First-principles data

MACE-MPA-0 (machine-learned potential) run on AuGaTe2 (space group I-42d, No. 122), +1.2% strain applied along the [110] axis finished: elastic strain energy = 0.572 meV/atom, tension-positive uniaxial stress = 0.491 GPa
LDA run on InGa3AsBi3 (space group Amm2), +0.5% biaxial strain in the (001) plane finished: elastic strain energy = 0.266 meV/atom, half-trace of the in-plane stress tensor (compression negative) = 0.333 GPa
PBEsol run on SrMg2N2 (space group P-3m1, No. 164), -0.75% strain applied along the [1-100] axis finished: elastic strain energy = 0.478 meV/atom, tension-positive uniaxial stress = -1.266 GPa
SevenNet-l3i5+D3(BJ) (machine-learned potential) run on Ba4PBiO (space group I4mm), +0.75% shear strain between [100] and [001] finished: elastic strain energy = -0.984 meV/atom, shear stress component = -0.173 GPa
PBEsol run on Sn2Pt2S7Te (space group Cm, No. 8), under +5.4% shear between [001] and [010] finished: elastic strain energy = 4.365 meV/atom, shear stress component = 1.131 GPa
r²SCAN+D3(BJ)-ATM run on Cs2LiInCl6 (space group P-3m1), +0.75% uniaxial strain along [1-100] finished: elastic strain energy = 0.139 meV/atom, tension-positive uniaxial stress = 0.208 GPa
PBEsol run on PNO (space group Cc), +2% biaxial strain in the (001) plane finished: elastic strain energy = 2.097 meV/atom, half-trace of the in-plane stress tensor (compression negative) = 1.453 GPa
BKS (force field) run on stishovite (SiO2) (space group P42/mnm), -2% uniaxial strain along [100] finished: elastic strain energy = 5.003 meV/atom, tension-positive uniaxial stress = -10.48 GPa